Computed values

Crystal, Functional, Result
"O migration along the Si⁰–Si¹⁺–O path at the Si(001)/SiO₂ interface (model A, entry 16, Si–Si bond length 2.34 Å, Si–O–Si bond angle 139°)", "r²SCAN (VASP, on a learned potential's structure, repeats: 2x2x1)", "defect formation energy E_form, taking the atom in crystalline silicon as the reference -0.38 eV"
oxygen on the (0001) face of titanium after a 33.4-langmuir dose of O₂ at 450 K, "r²SCAN (VASP, hop ceiling: 3, runs: 32)", adsorption energy E_ads of the final O adatoms -6.09 eV; average E_ads of O -6.20 eV